First-principles data

* hydroxylated wurtzite ZnO(0001), with 5.6 bridging OH per nm², surface Zn atom (bonded to 3 O, and to Cl of the adsorbate; 1.3 Å below the adsorbate-free surface's top heavy atom) beside the adsorbed product of the step O-H* + GaCl3 → O-GaCl2* + HCl, coverage 0.92 per nm²: r2SCAN ΔSCF on r2SCAN+rVV10 geometries (remark: its lab check passed, but had no case like this; the slab has an unscreened polarization field; the product may have lower forms) relaxation contribution to the Zn 2p3/2 chemical shift with respect to the substrate peak 0.07 eV